First-principles data

| Crystal | Space group | Case | Method | Remark | Electronic DOS in a window of about ±0.2 eV centered on the Fermi energy [states/eV per atom] |
|---|---|---|---|---|---|
| CaO6Ru2Sr | I-42m, tetragonal | -2.4% equibiaxial strain in (001) | r²SCAN | doubtful: the average over energy may be far from the value at the Fermi level itself, and can even change the other way | 0.254 |